DFT results

Crystal; Space group; System; Functional; Result
Rb2MoF4Br2; I4/mmm; -; PBEsol; lowest ω_opt(Γ) (< 0 if imaginary) -78.28 cm^-1
Cu2CdTiS2Se2; C2; -; PBEsol; lowest ω_opt(Γ) (< 0 if imaginary) 50.30 cm^-1
Ru3Ni2Al5; P4/mmm; -; MACE-MPA-0 (machine-learned potential); lowest ω_opt(Γ) (< 0 if imaginary) 81.83 cm^-1
SrAg3Ga; I4mm; -; r²SCAN; lowest ω_opt(Γ) (< 0 if imaginary) 12.05 cm^-1
Hf2ZrS2Se4; C2/m; -3% biaxial strain in the (001) plane, other dimensions held; PET-OMat-S+D3(BJ) (machine-learned potential); lowest ω_opt(Γ) (< 0 if imaginary) 61.79 cm^-1
ordered Cd0.25Hg0.75Te; Amm2; -; BEEF-vdW; lowest ω_opt(Γ) (< 0 if imaginary) 13.69 cm^-1
ordered AlAs0.25Sb0.75; P3m1; -; r²SCAN; lowest ω_opt(Γ) (< 0 if imaginary) 44.93 cm^-1
KTlI2; R3m; -; SG4; lowest ω_opt(Γ) (< 0 if imaginary) 40.25 cm^-1
Y2Al2Se; R-3m; -; PET-OMat-S (machine-learned potential); lowest ω_opt(Γ) (< 0 if imaginary) 116.7 cm^-1
Ga3AlPN3; Pm; -0.8% uniaxial strain along [100]; SevenNet-0 (machine-learned potential); lowest ω_opt(Γ) (< 0 if imaginary) 91.27 cm^-1
PbMnF6; R-3; -; PBEsol; lowest ω_opt(Γ) (< 0 if imaginary) 88.75 cm^-1
Si; Ia-3; at 6 GPa; SG4; lowest ω_opt(Γ) (< 0 if imaginary) 109.3 cm^-1
Ag2CO3 (silver carbonate); P21/m; +2.25% shear strain between [001] and [010]; PET-OMat-S+D3(BJ) (machine-learned potential); lowest ω_opt(Γ) (< 0 if imaginary) 13.89 cm^-1
HfSeH2; R3m; -; PBEsol; lowest ω_opt(Γ) (< 0 if imaginary) 169.6 cm^-1
PtNi5; P-6m2; on the lattice of CoNi5; PBEsol; lowest ω_opt(Γ) (< 0 if imaginary) 56.54 cm^-1
KO4Cl; I-42m; -; PBEsol; lowest ω_opt(Γ) (< 0 if imaginary) 58.05 cm^-1
AgSn2; Fm-3m; +1.6% biaxial strain in the (111) plane, other dimensions held; r²SCAN; lowest ω_opt(Γ) (< 0 if imaginary) 72.81 cm^-1
Mg3Cd; Fm-3m; on the lattice of Mg3Nd; SevenNet-0 (machine-learned potential); lowest ω_opt(Γ) (< 0 if imaginary) 44.89 cm^-1
Ir4NiSi2; R-3m; -; PET-OMAD-S (machine-learned potential); lowest ω_opt(Γ) (< 0 if imaginary) 100.9 cm^-1
In6P5N; C222; -; r²SCAN; "lowest ω_opt(Γ) (< 0 if imaginary) 61.86 cm^-1; orientation-averaged phonon thermal conductivity at room temperature 31.94 W/m-K; κl,avg (300 K, no isotope scattering) 32.10 W/m-K"
CdSiBr6; R-3; -; SG4; lowest ω_opt(Γ) (< 0 if imaginary) 45.64 cm^-1
AgCuHgSiTe4; I-4; -; PET-OMat-S (machine-learned potential); lowest ω_opt(Γ) (< 0 if imaginary) 28.61 cm^-1
Cd5ZnSSe5; R3; -0.5% biaxial strain in the (0001) plane; Stillinger-Weber (force field); lowest ω_opt(Γ) (< 0 if imaginary) 78.31 cm^-1
LaMg2Cu2; I4/mmm; -; LDA; lowest ω_opt(Γ) (< 0 if imaginary) 103.8 cm^-1